First-principles data

full-Heusler Sr₂AuBi (3 2 1) by DFT-r2SCAN -> γ_surf 0.6 J/m^2
orthorhombic GdNiO₃ (1 0 0) by DFT-r2SCAN -> γ_surf 1.4 J/m^2
monoclinic Zn₃SeS₂ (1 3 -3) (Cc, No. 9) by r2SCAN+rVV10 -> γ_surf 0.6 J/m^2
ZrCoSi (Pnma), (112) surface by DFT-r2SCAN -> γ_surf 2.2 J/m^2
BaBi2O6 (P-31m), (0001) surface by r2SCAN+rVV10 (remark: perhaps lowered by a distortion) -> γ_surf 1.6 J/m^2
Mg2GeO4 (Fd-3m), (211) surface by DFT-r2SCAN -> γ_surf 1.9 J/m^2
triclinic Na₂ZrGe₂O₇ (1 -1 0) (P-1, No. 2) by DFT-r2SCAN -> γ_surf 0.8 J/m^2
orthorhombic HgSnBi₂ (1 0 1) (Pmmn, No. 59) by r2SCAN+rVV10 (remark: perhaps lowered by a distortion) -> γ_surf 0.5 J/m^2
monoclinic LiAgGaF₅ (1 1 -2) (C2/c, No. 15) by DFT-r2SCAN -> γ_surf 0.5 J/m^2
orthorhombic Fe₃Pt₄Al (1 1 1) (Pmmm, No. 47) by DFT-r2SCAN -> γ_surf 1.9 J/m^2
Th2C (R-3m), (10-17) surface by DFT-r2SCAN -> γ_surf 1.0 J/m^2
monoclinic Ca₃N₂ (2 0 -1) (C2/m, No. 12) by DFT-r2SCAN -> γ_surf 0.6 J/m^2
tetragonal ScHf₄NbSi₄ (2 1 1) (P4/m, No. 83) by DFT-r2SCAN -> γ_surf 2.1 J/m^2
Sc4SiN3 (P63/mmc), (10-10) surface by DFT-r2SCAN -> γ_surf 1.5 J/m^2
hexagonal FeCo₃Ni₃ (0001) (P6₃/m, No. 176) by DFT-r2SCAN -> γ_surf 2.3 J/m^2
hexagonal Hf₂Fe₃Si (11-23) (P6₃/mmc, No. 194) by r2SCAN+rVV10 -> γ_surf 3.0 J/m^2
cubic GeSe (1 0 0) by DFT-r2SCAN -> γ_surf 0.2 J/m^2
olivine LiNiPO₄ (1 2 1) by r2SCAN+U -> γ_surf 1.0 J/m^2
orthorhombic Th₂Al₂C₃ (0 3 1) (Pnnm, No. 58) by DFT-r2SCAN -> γ_surf 1.2 J/m^2
Hf3SiC (Cmcm), (001) surface by DFT-r2SCAN -> γ_surf 2.4 J/m^2
V2Rh5Si (Pbam), (201) surface by DFT-r2SCAN -> γ_surf 2.1 J/m^2
Fe7Co2 (P-3m1), (10-10) surface by DFT-r2SCAN -> γ_surf 2.8 J/m^2
hexagonal NaBaBi (11-21) (P-62m, No. 189) by DFT-r2SCAN -> γ_surf 0.5 J/m^2
hexagonal SrP (10-11) (P-62m, No. 189) by DFT-r2SCAN (remark: may be polar) -> γ_surf 0.8 J/m^2